First-principles data

Calculations on monoclinic InO₃Sc(100) surface [C2/m] (11.5 Å thick film) with PBE yield a specific surface energy of 0.9 J m-2.
Calculations on trigonal GeSi(112̄0) surface [P3m1] (H-terminated 7.9 Å slab) with RPBE yield an ionization energy of 4.6 eV.
With MACE-MPA-0 (machine-learned potential), we obtain for Sn(Mg) in orthorhombic Li₂Mg [Cmcm] (site fraction 1/12) a substitution energy of -1.2 eV.
Calculations on rhombohedral AlInSb₂(112̄0) surface [R3m] (11.1 Å thick film) with LDA yield a theoretical energy band gap of 0.5 eV.